Computed values

At the PBE0-D3(BJ) on r2SCAN+rVV10 geometries level, the reaction Si-H + H2S → Si-SH + H2 of one molecule with one Si-H bond in hydrogenated amorphous SiCN with 39 atomic percent hydrogen (simulated as Si₃₆N₂₂C₂₈H₅₄) (at one 1.5 Å Si–H bond selected for a low transition-state energy, attacked Si coordinated by 2 H, 1 N and 1 C, leaving H by 1 Si) (remark: the glass is a bond-switching model) shows a theoretical Γ-point band gap of the cell before the molecule is introduced of 5.49 eV, a theoretical E_g (supercell, Γ, pre-reaction complex) of 5.54 eV, a theoretical Γ-point band gap of the cell at the transition state of 5.03 eV and a theoretical E_g(Γ) of the product cell of 5.51 eV.

At the PBE0-D3(BJ) on r2SCAN+rVV10 geometries level, the reaction B-O + HCl → B-Cl + H-O of one molecule with one B-O bond in borophosphosilicate glass (Si₂₈B₆P₄O₇₅, B:P:Si = 3:2:14) (attack on the B of one BO3 unit, at a 1.35 Å bond selected for a low-lying product, leaving O shared by 1 B and 1 Si at an angle of 134°) (remark: the glass is a bond-switching model) shows a theoretical Γ-point band gap of the cell before the molecule is introduced of 7.73 eV and a theoretical E_g (supercell, Γ, pre-reaction complex) of 7.78 eV.

At the PBE0-D3(BJ) on r2SCAN+rVV10 geometries level, the reaction In-O + H2O → In-OH + H-O of one molecule with one In-O bond in a-InGaZnO₄ (at one 2.27 Å bond picked as typical, with the attacked In bonded to 6 O, and the leaving O to 2 Ga, 1 Zn and 1 In at angles of 95°, 96° and 96° to the bond) (remark: a learned potential made the glass) shows a theoretical Γ-point band gap of the cell before the molecule is introduced of 3.42 eV and a theoretical E_g (supercell, Γ, pre-reaction complex) of 3.44 eV.

At the PBE0-D3(BJ) on r2SCAN+rVV10 geometries level, the reaction Si-O + HBr → Si-Br + H-O of one molecule with one Si-O bond in Si₃₂C₁₆O₄₈H₃₂ supercell representing OSG (SiCOH) with one CH₂ bridge per three oxygen bridges (one bond selected for low E_product, r = 1.62 Å, θ(Si–O–Si) = 131°, nearest neighbors of attacked Si: 4 O, of leaving O: 2 Si) (remark: the glass is a bond-switching model; the highest of 2 saddles) shows a theoretical Γ-point band gap of the cell at the transition state of 5.89 eV.

At the PBE0-D3(BJ) on r2SCAN+rVV10 geometries level, the reaction Si-OH + H2 → Si-H + H2O of one molecule with one Si-OH bond in amorphous SiO₂ with one OH group per six Si atoms (Si₃₆O₇₅H₆ model) (at one 1.6 Å bond selected for low product energy, attacked Si coordinated by 4 O, leaving O by 1 H and 1 Si, Si–O–H angle 118°) (remark: the glass is a bond-switching model; the highest of 2 saddles) shows a theoretical Γ-point band gap of the cell at the transition state of 7.09 eV.

At the PBE0-D3(BJ) on r2SCAN+rVV10 geometries level, the reaction Si-Si + HF → Si-F + H-Si of one molecule with one Si-Si bond in silicon-rich a-SiN:H ([H] = 13 at.%, cell composition Si₅₂N₅₆H₁₆) (at one 2.56 Å bond picked for a low transition state, with the attacked Si bonded to 1 H, 2 N and 1 Si, and the leaving Si to 1 N and 3 Si at angles of 89°, 118° and 126° to the bond) (remark: the glass is a bond-switching model) shows a theoretical Γ-point band gap of the cell before the molecule is introduced of 4.08 eV, a theoretical E_g (supercell, Γ, pre-reaction complex) of 4.07 eV and a theoretical E_g(Γ) of the product cell of 4.12 eV.

According to PBE0-D3(BJ) on r2SCAN+rVV10 geometries, the reaction Al-O + CH3OH → Al-OCH3 + H-O of one molecule with one Al-O bond in a-Al₂O₃ (scission of a representative 1.77 Å bond, with 5 O around the attacked aluminum and 3 Al around the leaving oxygen, whose other bonds lie 127° and 130° from it) (remark: a learned potential made the glass; the molecule splits at another bond first) has a theoretical E_g(Γ) of the product cell of 6.39 eV.

According to PBE0-D3(BJ) on r2SCAN+rVV10 geometries, the reaction B-N + HF → B-F + H-N of one molecule with one B-N bond in threefold-coordinated (sp²) amorphous BN (scission of a representative 1.42 Å bond, with 3 N around the attacked boron and 3 B around the leaving nitrogen, whose other bonds lie 102° and 115° from it) (remark: the glass is a bond-switching model; the molecule splits at another bond first; the attacked bond doesn't fully break) has a theoretical E_g(Γ) of the product cell of 4.06 eV.

At the r2SCAN+rVV10 level, the reaction Zr-O + NH3 → Zr-NH2 + H-O of one molecule with one Zr-O bond in ZrO$_2$ (amorphous) (at one 2.02 Å bond picked for a low transition state, with the attacked Zr bonded to 6 O, and the leaving O to 3 Zr at angles of 130° and 132° to the bond) (remark: a learned potential made the glass; the attacked bond doesn't fully break) shows a theoretical Γ-point band gap of the cell at the transition state of 4.04 eV and a theoretical E_g(Γ) of the product cell of 4.06 eV.

According to PBE0-D3(BJ) on r2SCAN+rVV10 geometries, the reaction Si-C + H2 → Si-H + H-C of one molecule with one Si-C bond in hydrogenated amorphous SiC with 42 atomic percent hydrogen (simulated as Si₄₀C₄₄H₆₀) (for cleavage of one typical 1.88 Å bond between the attacked Si center with 1 H and 3 C ligands and a leaving C connected to 2 H and 2 Si at 108, 111 and 112 degrees to that bond) (remark: the glass is a bond-switching model) has a theoretical Γ-point band gap of the cell before the molecule is introduced of 4.47 eV, a theoretical E_g (supercell, Γ, pre-reaction complex) of 4.47 eV, a theoretical Γ-point band gap of the cell at the transition state of 4.46 eV and a theoretical E_g(Γ) of the product cell of 4.39 eV.

According to r2SCAN+rVV10, the reaction Si-O + H2O → Si-OH + H-O of one molecule with one Si-O bond in p-OSG (SiCOH) with 2 CH3 per 3 Si (cell composition Si₂₇C₁₈O₄₅H₅₄) (at a typical Si–O–Si linkage of 141°, breaking bond 1.62 Å, target Si bonded to 3 O and 1 C, leaving O to 2 Si) (remark: the glass is a bond-switching model) has a theoretical Γ-point band gap of the cell before the molecule is introduced of 6.33 eV, a theoretical E_g (supercell, Γ, pre-reaction complex) of 5.69 eV, a theoretical Γ-point band gap of the cell at the transition state of 5.65 eV and a theoretical E_g(Γ) of the product cell of 6.17 eV.

According to PBE0-D3(BJ) on r2SCAN+rVV10 geometries, the reaction Si-O + HF → Si-F + H-O of one molecule with one Si-O bond in borosilicate glass (BSG) with 4 B atoms per 15 Si atoms (Si₃₀B₈O₇₂ cell) (single 1.62 Å bond picked for low TS energy, attacked Si 4-fold coordinated by O, leaving O 2-fold coordinated by Si, bond angle at that O 130°) (remark: the glass is a bond-switching model; the attacked bond doesn't fully break) has a theoretical Γ-point band gap of the cell at the transition state of 8.25 eV and a theoretical E_g(Γ) of the product cell of 8.12 eV.

According to PBE0-D3(BJ) on r2SCAN+rVV10 geometries, the reaction Si-O + H2 → Si-H + H-O of one molecule with one Si-O bond in a-SiO₂ (single 1.65 Å bond picked for low TS energy, attacked Si 4-fold coordinated by O, leaving O 2-fold coordinated by Si, bond angle at that O 157°) (remark: a learned potential made the glass) has a theoretical Γ-point band gap of the cell before the molecule is introduced of 8.25 eV, a theoretical E_g (supercell, Γ, pre-reaction complex) of 8.29 eV, a theoretical Γ-point band gap of the cell at the transition state of 7.97 eV and a theoretical E_g(Γ) of the product cell of 8.19 eV.

At the PBE0-D3(BJ) on r2SCAN+rVV10 geometries level, the reaction Si-N + H2O → Si-OH + H-N of one molecule with one Si-N bond in a-Si₄O₅N₂ (at one 1.84 Å bond picked for a low transition state and for a low product, with the attacked Si bonded to 3 O and 1 N, and the leaving N to 3 Si at angles of 110° and 142° to the bond) (remark: a learned potential made the glass) shows a theoretical Γ-point band gap of the cell before the molecule is introduced of 6.07 eV, a theoretical E_g (supercell, Γ, pre-reaction complex) of 6.25 eV, a theoretical Γ-point band gap of the cell at the transition state of 6.16 eV and a theoretical E_g(Γ) of the product cell of 6.42 eV.

At the r2SCAN+rVV10 level, the reaction La-O + H2O → La-OH + H-O of one molecule with one La-O bond in a-La₂Si₂O₇ (one representative bond of length 2.51 Å between the attacked La (bound to 7 O) and the departing O (bound to 1 Si and 2 La, at 97° and 136° to the bond)) (remark: a learned potential made the glass) shows a theoretical Γ-point band gap of the cell before the molecule is introduced of 4.90 eV, a theoretical E_g (supercell, Γ, pre-reaction complex) of 4.91 eV, a theoretical Γ-point band gap of the cell at the transition state of 4.90 eV and a theoretical E_g(Γ) of the product cell of 4.96 eV.

According to PBE0-D3(BJ) on r2SCAN+rVV10 geometries, the reaction Si-N + H2 → Si-H + H-N of one molecule with one Si-N bond in a-SiN:H ([H] = 20 at.%, cell composition Si₄₄N₆₂H₂₆) (attack on the Si of an SiN4 unit at one 1.75 Å bond chosen for a low saddle point, leaving N shared by 3 Si at 116° and 133° to that bond) (remark: the glass is a bond-switching model; the attacked bond doesn't fully break) has a theoretical Γ-point band gap of the cell at the transition state of 5.90 eV and a theoretical E_g(Γ) of the product cell of 5.92 eV.

At the PBE0-D3(BJ) on r2SCAN+rVV10 geometries level, the reaction P-O + H2O → P-OH + H-O of one molecule with one P-O bond in phosphosilicate glass with one P to eight Si (modelled as Si32P4O74) (at one 1.56 Å bond picked for a low transition state, with the attacked P bonded to 4 O, and the leaving O to 1 P and 1 Si at an angle of 153° to the bond) (remark: the glass is a bond-switching model; the highest of 2 saddles; the H passes by way of another atom; a higher saddle may lie on the way) shows a theoretical Γ-point band gap of the cell at the transition state of 6.95 eV.

At the PBE0-D3(BJ) on r2SCAN+rVV10 geometries level, the reaction Si-C + NH3 → Si-NH2 + H-C of one molecule with one Si-C bond in a-SiOCN (11 at.% H, Si₄₀O₄₀N₁₈C₁₀H₁₄ supercell) (one representative site, d(Si–C) = 1.84 Å, attacked Si bound to 1 O + 3 C, leaving C to 2 H + 2 Si, ∠Si–C–X = 105°, 109°, 114°) (remark: the glass is a bond-switching model) shows a theoretical Γ-point band gap of the cell before the molecule is introduced of 6.46 eV, a theoretical E_g (supercell, Γ, pre-reaction complex) of 6.30 eV, a theoretical Γ-point band gap of the cell at the transition state of 5.44 eV and a theoretical E_g(Γ) of the product cell of 6.49 eV.

According to PBE0-D3(BJ) on r2SCAN+rVV10 geometries, the reaction Si-CH3 + NH3 → Si-NH2 + CH4 of one molecule with one Si-CH3 bond in amorphous organosilicate dielectric (SiCOH) averaging 0.33 methyl groups per silicon atom (simulated as Si₃₀C₁₀O₅₅H₃₀) (one site picked for a low-lying TS, d(Si–C) = 1.84 Å, attacked Si bound to 3 O + 1 C, leaving C to 3 H + 1 Si, ∠Si–C–X = 107°, 113°, 114°) (remark: the glass is a bond-switching model) has a theoretical Γ-point band gap of the cell before the molecule is introduced of 8.08 eV, a theoretical E_g (supercell, Γ, pre-reaction complex) of 6.52 eV, a theoretical Γ-point band gap of the cell at the transition state of 5.89 eV and a theoretical E_g(Γ) of the product cell of 6.91 eV.

According to PBE0-D3(BJ) on r2SCAN+rVV10 geometries, the reaction Si-C + NH3 → Si-NH2 + H-C of one molecule with one Si-C bond in amorphous SiBCN with 8% H (modelled as Si28B24N54C8H10) (at one 1.77 Å bond picked for a low transition state and for a low product, with the attacked Si bonded to 2 N and 1 C, and the leaving C to 1 B and 2 Si at angles of 110° and 117° to the bond) (remark: the glass is a bond-switching model; this glass's gap and easiest reactions may be those of defects; the attacked bond doesn't fully break) has a theoretical Γ-point band gap of the cell at the transition state of 4.03 eV and a theoretical E_g(Γ) of the product cell of 3.91 eV.

According to PBE0-D3(BJ) on r2SCAN+rVV10 geometries, the reaction Si-O + H2 → Si-H + H-O of one molecule with one Si-O bond in H-free a-SiO_xC_y with 9 at.% C (cell composition Si₄₂C₁₀O₆₄) (for one representative 1.63 Å Si–O bond, attacked Si coordinated by 4 O, leaving O by 2 Si, Si–O–Si angle 134°) (remark: the glass is a bond-switching model) has a theoretical Γ-point band gap of the cell before the molecule is introduced of 7.16 eV, a theoretical E_g (supercell, Γ, pre-reaction complex) of 7.19 eV, a theoretical Γ-point band gap of the cell at the transition state of 6.76 eV and a theoretical E_g(Γ) of the product cell of 7.23 eV.

According to r2SCAN+rVV10, the reaction Al-O + H2O → Al-OH + H-O of one molecule with one Al-O bond in a-Al₂SiO₅ (attack on the Al of an AlO5 unit at one 1.92 Å bond chosen for a low saddle point, leaving O shared by 3 Al at 124° and 127° to that bond) (remark: a learned potential made the glass; a higher saddle may lie on the way) has a theoretical Γ-point band gap of the cell at the transition state of 4.76 eV.

According to PBE0-D3(BJ) on r2SCAN+rVV10 geometries, the reaction Si-N + HF → Si-F + H-N of one molecule with one Si-N bond in a-Si₂N₂O (one 1.73 Å bond picked for low TS energy and forming Si–N–Si angles of 116° and 123°, with 3 O and 1 N on the attacked Si and 3 Si on the leaving N) (remark: a learned potential made the glass; the attacked bond doesn't fully break) has a theoretical E_g(Γ) of the product cell of 5.33 eV.

At the PBE0-D3(BJ) on r2SCAN+rVV10 geometries level, the reaction Mg-O + HF → Mg-F + H-O of one molecule with one Mg-O bond in a-MgSiO₃ (at one 2.02 Å bond picked for a low product, with the attacked Mg bonded to 5 O, and the leaving O to 1 Si and 2 Mg at angles of 91° and 137° to the bond) (remark: a learned potential made the glass; a higher saddle may lie on the way) shows a theoretical Γ-point band gap of the cell at the transition state of 6.19 eV.